Relaxed structures from a DFT study of Al(CH3)2Cl adsorbed on Al/Ni-terminated NiAl(110) precovered with 2.4 acac per nm²

They can include metastable forms and reference structures, such as a clean host or a free molecule. Learned potentials proposed many of the starting structures, and made any amorphous part.

A slab (Al57C22ClH34Ni56O8), relaxed in rev-vdW-DF2 with the first 56 atoms held:
178
Lattice="14.112 0 0 -4.704 11.6418 0 0 0 27.5" pbc="T T F"
Ni 0 0 6
Ni 7.056 0 6
Al 4.704 0.832 6
Al 11.76 0.832 6
Ni 2.352 1.663 6
Ni 9.408 1.663 6
Al 0 2.495 6
Al 7.056 2.495 6
Ni 4.704 3.326 6
Ni 11.76 3.326 6
Al 2.352 4.158 6
Al 9.408 4.158 6
Ni 0 4.989 6
Ni 7.056 4.989 6
Al -2.352 5.821 6
Al 4.704 5.821 6
Ni 2.352 6.652 6
Ni 9.408 6.652 6
Al 0 7.484 6
Al 7.056 7.484 6
Ni -2.352 8.316 6
Ni 4.704 8.316 6
Al 2.352 9.147 6
Al 9.408 9.147 6
Ni 0 9.979 6
Ni 7.056 9.979 6
Al -2.352 10.81 6
Al 4.704 10.81 6
Ni 3.528 0 8.037
Ni 10.584 0 8.037
Al 1.176 0.832 8.037
Al 8.232 0.832 8.037
Ni 5.88 1.663 8.037
Ni 12.936 1.663 8.037
Al 3.528 2.495 8.037
Al 10.584 2.495 8.037
Ni 1.176 3.326 8.037
Ni 8.232 3.326 8.037
Al -1.176 4.158 8.037
Al 5.88 4.158 8.037
Ni 3.528 4.989 8.037
Ni 10.584 4.989 8.037
Al 1.176 5.821 8.037
Al 8.232 5.821 8.037
Ni -1.176 6.652 8.037
Ni 5.88 6.652 8.037
Al 3.528 7.484 8.037
Al 10.584 7.484 8.037
Ni 1.176 8.316 8.037
Ni 8.232 8.316 8.037
Al -1.176 9.147 8.037
Al 5.88 9.147 8.037
Ni -3.528 9.979 8.037
Ni 3.528 9.979 8.037
Al 1.176 10.81 8.037
Al 8.232 10.81 8.037
Al 4.695 0.83 10.037
Al 11.766 0.839 10.025
Ni 2.337 1.666 9.999
Ni 9.395 1.658 10.024
Al 0 2.505 10.045
Ni 11.775 3.336 10.041
Al 2.343 4.155 10.03
Al 9.408 4.153 10.007
Al 0.01 7.497 10.032
Al 7.052 7.477 10.026
Ni -2.364 8.318 10.027
Ni 4.728 8.313 10.036
Al 2.36 9.133 10.018
Al -2.337 10.817 10.016
Al 7.055 2.493 10.072
Ni 4.713 3.354 10.069
Ni 0.001 5 10.15
Ni 7.063 4.994 10.082
Al 4.697 5.823 10.063
Al 11.751 5.819 10.059
Ni 2.337 6.622 10.072
Ni 9.393 6.639 10.113
Al 9.409 9.144 10.073
Ni 0.028 9.999 10.056
Ni 7.055 9.982 10.112
Al 4.699 10.801 10.065
Ni 2.346 11.629 10.149
Ni 9.399 11.633 10.056
Ni 10.625 0.009 11.901
Ni 5.835 1.623 11.919
Ni 12.94 1.665 11.919
Ni 1.166 3.345 11.941
Ni 8.28 3.387 11.921
Ni 10.516 4.96 11.913
Ni -1.159 6.673 11.898
Ni 5.924 6.669 11.941
Ni 1.206 8.341 11.925
Ni 8.175 8.271 11.914
Ni 3.489 9.927 11.923
Ni -3.463 10.022 11.911
Ni -1.193 11.64 11.944
Ni 3.472 4.958 11.991
Al 3.49 2.475 12.106
Al 3.546 7.46 12.144
Al -1.152 9.139 12.135
Al 1.185 0.86 12.155
Al 10.592 2.483 12.153
Al 8.286 0.845 12.296
Al 5.867 4.166 12.25
Al 10.614 7.503 12.286
Al 8.275 10.8 12.346
Al -1.214 4.151 12.371
Al 1.18 5.864 12.426
Al 5.859 9.142 12.448
Al 1.154 10.786 12.47
Al 8.223 5.831 12.594
O 8.053 0.667 14.1
O 10.41 7.401 14.097
O -1.218 4.211 14.216
O 8.293 10.805 14.183
O 1.025 5.991 14.278
O 5.851 9.345 14.278
O 0.992 10.847 14.311
Al 3.492 4.659 14.432
Cl 5.645 3.477 14.534
O 8.151 5.757 14.467
H -3.377 9.944 14.803
H 5.174 6.53 15.023
H 3.539 7.189 15.02
H 13.292 1.687 15.08
H 10.451 4.561 15.12
H 2.652 2.312 15.203
H 8.616 3.024 15.236
C -1.583 4.914 15.229
C 10.001 7.991 15.169
H 1.174 8.462 15.16
C 7.811 11.366 15.238
C 7.753 1.097 15.272
C 4.136 6.317 15.326
C 0.357 6.504 15.256
H 1.352 3.508 15.382
C 5.692 10.023 15.354
C 0.9 11.49 15.423
C 2.436 3.352 15.499
H 3.58 9.806 15.456
H -1.21 11.64 15.485
C 8.177 6.348 15.606
C -3.331 9.187 15.609
C -0.871 6.016 15.719
H -2.271 8.907 15.709
C 13.323 0.851 15.806
H 9.712 1.746 15.788
C 6.6 10.99 15.828
H 0.27 0.564 15.892
C 6.601 0.68 15.95
C 8.677 2.114 15.86
C 11.25 4.494 15.882
C 8.934 7.496 15.917
C 0.968 7.694 15.928
C 4.446 9.735 16.135
H 11.321 3.436 16.178
C -0.395 11.321 16.159
H 6.522 5.169 16.323
H 4.097 6.239 16.43
H 1.935 7.418 16.374
H -0.566 10.257 16.381
H 4.48 8.694 16.495
H -3.701 9.617 16.55
H 2.689 3.453 16.571
H -1.302 6.526 16.581
C 7.392 5.705 16.717
H 0.317 8.107 16.71
H 12.95 1.199 16.779
H 10.989 5.111 16.751
H 6.329 11.494 16.756
H 6.406 1.132 16.922
H 8.429 2.364 16.9
H 8.739 7.968 16.88
H 4.311 10.417 16.984
H 4.267 0.263 17.087
H 8.043 4.968 17.219
H 7.083 6.443 17.47

A slab (Al57C22ClH34Ni56O8), relaxed in rev-vdW-DF2 with the first 56 atoms held:
178
Lattice="14.112 0 0 -4.704 11.6418 0 0 0 30" pbc="T T F"
Ni 0 0 6
Ni 7.056 0 6
Al 4.704 0.832 6
Al 11.76 0.832 6
Ni 2.352 1.663 6
Ni 9.408 1.663 6
Al 0 2.495 6
Al 7.056 2.495 6
Ni 4.704 3.326 6
Ni 11.76 3.326 6
Al 2.352 4.158 6
Al 9.408 4.158 6
Ni 0 4.989 6
Ni 7.056 4.989 6
Al -2.352 5.821 6
Al 4.704 5.821 6
Ni 2.352 6.652 6
Ni 9.408 6.652 6
Al 0 7.484 6
Al 7.056 7.484 6
Ni -2.352 8.316 6
Ni 4.704 8.316 6
Al 2.352 9.147 6
Al 9.408 9.147 6
Ni 0 9.979 6
Ni 7.056 9.979 6
Al -2.352 10.81 6
Al 4.704 10.81 6
Ni 3.528 0 8.037
Ni 10.584 0 8.037
Al 1.176 0.832 8.037
Al 8.232 0.832 8.037
Ni 5.88 1.663 8.037
Ni 12.936 1.663 8.037
Al 3.528 2.495 8.037
Al 10.584 2.495 8.037
Ni 1.176 3.326 8.037
Ni 8.232 3.326 8.037
Al -1.176 4.158 8.037
Al 5.88 4.158 8.037
Ni 3.528 4.989 8.037
Ni 10.584 4.989 8.037
Al 1.176 5.821 8.037
Al 8.232 5.821 8.037
Ni -1.176 6.652 8.037
Ni 5.88 6.652 8.037
Al 3.528 7.484 8.037
Al 10.584 7.484 8.037
Ni 1.176 8.316 8.037
Ni 8.232 8.316 8.037
Al -1.176 9.147 8.037
Al 5.88 9.147 8.037
Ni -3.528 9.979 8.037
Ni 3.528 9.979 8.037
Al 1.176 10.81 8.037
Al 8.232 10.81 8.037
Ni 2.365 1.678 10.032
Ni 9.423 1.678 10.03
Al 0.007 2.491 10.028
Al 7.063 2.488 10.03
Al 2.353 4.16 10.048
Al 9.412 4.161 10.048
Ni -0.017 4.976 10.048
Al -2.351 5.823 10.041
Al 4.703 5.824 10.044
Ni 2.351 6.653 9.993
Ni 9.41 6.653 9.992
Al 0.005 7.481 10.049
Al 7.063 7.481 10.046
Al 2.347 9.139 10.045
Al 9.403 9.14 10.046
Al -2.36 10.811 10.035
Al 4.695 10.811 10.036
Ni 2.334 11.622 10.042
Ni 9.391 11.625 10.043
Al 4.705 0.83 10.056
Al 11.763 0.833 10.058
Ni 4.708 3.328 10.143
Ni 11.767 3.331 10.141
Ni 7.034 4.971 10.071
Ni -2.33 8.328 10.061
Ni 4.725 8.33 10.059
Ni -0.005 9.975 10.145
Ni 7.051 9.976 10.147
Ni 5.91 1.669 11.918
Ni 12.971 1.684 11.921
Ni 1.166 3.317 11.928
Ni 8.233 3.315 11.924
Ni 3.531 4.994 11.927
Ni 10.601 4.994 11.93
Ni -1.173 6.641 11.932
Ni 5.888 6.654 11.928
Ni 1.182 8.309 11.944
Ni 8.235 8.308 11.943
Ni -3.535 9.968 11.926
Ni 3.517 9.967 11.927
Ni -1.192 11.627 11.914
Ni 5.863 11.63 11.913
Al 1.185 0.823 12.153
Al 8.239 0.822 12.152
Al 1.196 5.825 12.156
Al 8.261 5.826 12.154
Al 3.514 7.465 12.161
Al 10.569 7.465 12.161
Al 3.517 2.459 12.38
Al 10.577 2.461 12.385
Al 5.909 4.16 12.402
Al -1.19 9.113 12.408
Al 5.865 9.121 12.412
Al 1.193 10.818 12.414
Al 8.251 10.823 12.401
Al -1.146 4.163 12.45
O 3.647 2.634 14.218
O 10.684 2.622 14.225
O 5.94 4.289 14.25
O 8.124 10.857 14.245
O -1.142 4.273 14.307
O -1.226 9.182 14.255
O 5.817 9.185 14.259
O 1.07 10.872 14.261
H 8.213 3.286 15.041
H 1.185 3.351 15.016
H 13.103 1.683 15.136
H -3.684 9.893 15.066
H 3.374 9.891 15.139
H 6.026 1.69 15.185
C 10.318 3.335 15.23
C 3.29 3.368 15.212
H -1.035 6.783 15.245
H 6.079 6.79 15.207
C -1.576 9.937 15.238
C 5.488 9.938 15.25
C 7.528 11.4 15.247
C -1.76 4.793 15.309
C 5.342 4.806 15.266
C 0.464 11.399 15.265
C 4.085 4.398 15.738
C -0.791 10.985 15.74
C 6.277 10.991 15.735
C 8.972 3.018 15.802
C 1.937 3.083 15.784
C 11.097 4.369 15.772
C -2.922 9.647 15.831
C 5.89 0.888 15.933
C 12.963 0.894 15.897
C 6.064 5.945 15.922
C 4.16 9.637 15.877
H 8.886 1.931 15.955
H 1.831 2.001 15.956
C -1.061 5.945 15.967
H -3.024 8.569 16.028
H 7.115 5.671 16.097
H 4.069 8.556 16.063
H -0.144 0.557 16.198
H 6.896 0.555 16.232
H -0.012 5.682 16.173
H 3.694 4.925 16.609
H 10.694 4.885 16.644
H -1.186 11.521 16.604
H 5.894 11.53 16.602
H 1.733 3.637 16.709
H 8.763 3.553 16.737
H -3.12 10.219 16.746
H 5.355 1.285 16.805
H 12.434 1.308 16.764
H 3.988 10.196 16.806
H -1.558 6.271 16.891
H 5.596 6.266 16.861
H -2.24 8.974 18.884
H -0.679 9.727 19.302
C -1.557 9.208 19.715
H -2.091 9.919 20.368
Al -1.084 7.593 20.7
H 0.944 6.056 20.828
H 1.476 7.748 20.973
Cl 11.426 6.271 21.16
C 0.694 7.034 21.268
H 0.744 6.904 22.36

A slab (Al57C22ClH34Ni56O8), relaxed in rev-vdW-DF2 with the first 56 atoms held:
178
Lattice="14.112 0 0 -4.704 11.6418 0 0 0 30" pbc="T T F"
Ni 0 0 6
Ni 7.056 0 6
Al 4.704 0.832 6
Al 11.76 0.832 6
Ni 2.352 1.663 6
Ni 9.408 1.663 6
Al 0 2.495 6
Al 7.056 2.495 6
Ni 4.704 3.326 6
Ni 11.76 3.326 6
Al 2.352 4.158 6
Al 9.408 4.158 6
Ni 0 4.989 6
Ni 7.056 4.989 6
Al -2.352 5.821 6
Al 4.704 5.821 6
Ni 2.352 6.652 6
Ni 9.408 6.652 6
Al 0 7.484 6
Al 7.056 7.484 6
Ni -2.352 8.316 6
Ni 4.704 8.316 6
Al 2.352 9.147 6
Al 9.408 9.147 6
Ni 0 9.979 6
Ni 7.056 9.979 6
Al -2.352 10.81 6
Al 4.704 10.81 6
Ni 3.528 0 8.037
Ni 10.584 0 8.037
Al 1.176 0.832 8.037
Al 8.232 0.832 8.037
Ni 5.88 1.663 8.037
Ni 12.936 1.663 8.037
Al 3.528 2.495 8.037
Al 10.584 2.495 8.037
Ni 1.176 3.326 8.037
Ni 8.232 3.326 8.037
Al -1.176 4.158 8.037
Al 5.88 4.158 8.037
Ni 3.528 4.989 8.037
Ni 10.584 4.989 8.037
Al 1.176 5.821 8.037
Al 8.232 5.821 8.037
Ni -1.176 6.652 8.037
Ni 5.88 6.652 8.037
Al 3.528 7.484 8.037
Al 10.584 7.484 8.037
Ni 1.176 8.316 8.037
Ni 8.232 8.316 8.037
Al -1.176 9.147 8.037
Al 5.88 9.147 8.037
Ni -3.528 9.979 8.037
Ni 3.528 9.979 8.037
Al 1.176 10.81 8.037
Al 8.232 10.81 8.037
Al 4.698 0.825 10.049
Ni 2.355 1.676 10.043
Ni 9.42 1.684 10.043
Al -0.004 2.49 10.046
Al 7.041 2.474 9.99
Al 2.347 4.151 10.044
Ni 0.007 4.988 10.016
Al -2.335 5.838 10.035
Al 4.689 5.811 10.026
Ni 2.343 6.645 9.998
Ni -2.318 8.339 10.046
Ni 4.714 8.322 10.045
Al 2.347 9.135 10.037
Al 9.428 9.157 10.019
Al -2.365 10.811 10.031
Al 4.714 10.815 10.05
Ni 2.341 11.616 10.048
Ni 9.39 11.637 10.047
Al 11.771 0.828 10.057
Ni 4.698 3.328 10.124
Ni 11.744 3.323 10.106
Al 9.408 4.166 10.108
Ni 7.042 4.976 10.121
Ni 9.409 6.643 10.077
Al 0.003 7.481 10.06
Al 7.061 7.495 10.066
Ni -0.005 9.971 10.137
Ni 7.065 9.99 10.122
Ni 5.898 1.668 11.901
Ni 8.076 3.238 11.89
Ni 1.19 3.317 11.947
Ni 3.506 4.985 11.924
Ni 10.69 5.081 11.949
Ni 5.825 6.624 11.907
Ni 1.189 8.312 11.943
Ni 8.293 8.407 11.916
Ni 3.52 9.95 11.915
Ni -3.543 9.998 11.948
Ni -1.198 11.615 11.904
Ni 12.946 1.655 11.976
Ni -1.153 6.656 11.973
Ni 5.915 11.627 11.955
Al 8.259 0.792 12.147
Al -1.102 4.167 12.144
Al 10.62 7.539 12.131
Al 1.17 0.82 12.152
Al 10.603 2.417 12.242
Al 1.188 5.824 12.192
Al 8.193 5.911 12.226
Al 3.5 7.458 12.159
Al 5.868 9.101 12.331
Al 3.525 2.449 12.366
Al 5.835 4.154 12.435
Al -1.185 9.133 12.413
Al 1.196 10.819 12.37
Al 8.247 10.836 12.597
O 10.217 3.486 13.725
O 8.555 5.637 13.987
O 3.509 2.384 14.216
O 5.989 9.142 14.167
O -0.938 9.33 14.226
O 1.293 11.066 14.197
O 5.708 4.174 14.287
O 8.299 10.826 14.473
H 3.524 9.965 14.886
C 10.421 3.66 14.996
C 9.157 5.803 15.108
H 9.433 7.895 15.099
H 12.22 2.544 15.198
H 1.047 2.793 15.154
C 3.14 3.061 15.244
H 5.848 6.629 15.169
C 5.595 9.735 15.238
H 6.191 1.844 15.259
C 5.051 4.671 15.274
C -1.206 9.952 15.316
C 0.763 11.495 15.285
H -3.313 9.781 15.369
H 10.755 1.629 15.554
C 7.743 10.978 15.619
C 11.232 2.615 15.689
C 9.97 4.804 15.667
H 3.936 8.439 15.663
C 4.177 9.514 15.658
C 3.833 4.165 15.753
C 8.984 7.138 15.768
H 7.922 7.41 15.845
C -0.418 10.982 15.844
C 6.199 0.981 15.949
C 1.862 2.611 15.883
C 5.669 5.859 15.942
H 1.904 1.523 16.045
C -2.456 9.518 16.018
C 6.453 10.552 15.986
H 7.256 0.705 16.093
H -2.456 8.423 16.119
H 13.722 0.955 16.196
H 6.652 5.571 16.346
C 13.285 0.053 16.646
H 3.404 4.658 16.625
H 3.949 9.956 16.637
H 10.321 4.951 16.689
H 5.045 6.264 16.749
H 11.36 2.826 16.758
H 1.646 3.136 16.822
H 9.462 7.189 16.755
H -0.745 11.421 16.787
H 5.754 1.275 16.908
H 9.419 11.046 16.945
H -2.577 9.987 17.003
H 6.093 10.879 16.962
H 12.712 0.32 17.543
H -0.943 5.556 17.804
H -0.518 3.856 17.963
C -0.834 4.742 18.538
H -1.823 4.529 18.97
Cl 2.421 5.746 19.2
Al 0.488 5.188 19.9
C 0.247 5.171 21.834
H -0.672 4.651 22.141
H 0.194 6.199 22.227
H 1.102 4.69 22.333
